K3PO4 in Pnma by r²SCAN → bulk modulus 43 GPa
monoclinic YBr2Cl in C2/m, No. 12 by r²SCAN+rVV10 → mass per unit volume 3.54 g cm⁻³, decomposition energy (negative if stable) 13 meV per atom, cohesive energy of the solid 4.46 eV atom⁻¹
cubic Ti6PtGa in Pm-3, No. 200, (312) surface by r²SCAN → E_vac − E_F 3.62 eV
cubic SrSiF6 in Fm-3m, No. 225 by r²SCAN → net spin moment 0.00 μB/atom
monoclinic Ga2O3 by r²SCAN → mass per unit volume 5.93 g cm⁻³, cohesive energy of the solid 4.93 eV atom⁻¹ [experiment: density = 5.88 g/cm³ (beta), cohesive energy = 4.9031 eV per atom (β, monoclinic, 0 K)]
triclinic C11H15BF2 in P-1, No. 2, (001) surface by r²SCAN+rVV10 → surface energy per unit area 0.12 J/m^2
β-Zr2N2S by r²SCAN → net spin moment 0.00 μB/atom
Ba2SrY2Cu2PtO10 in C2/m by r²SCAN → shear modulus of elasticity 53 GPa, Young's modulus E 139 GPa
monoclinic Mg8Pt2Sn in C2/m, No. 12 by r²SCAN → cell volume per atom 20.0 Å³ per atom
C13H9N5Cl2 in P-1 by G0W0 with the Bethe-Salpeter equation (from r²SCAN) (remark: estimated for the indirect exciton, with the direct one at 4.31 eV) → calculated G0W0+BSE optical gap 4.22 eV
trigonal Ba6N3Br2F in P-3m1, No. 164 by r²SCAN → cell volume per atom 27.1 Å³ per atom
monoclinic Sr(H2PO2)2 in C2/c, No. 15 by HSE → calculated E_gap 7.02 eV